First-principles data

At the SevenNet-l3i5 (machine-learned potential) level, InIrMn2 (F-43m) shows an isotropic aggregate V_P of 4.024 km/s, a transverse sound velocity v_t of the polycrystalline aggregate of 1.831 km/s and a θ_D^el of 248.0 K.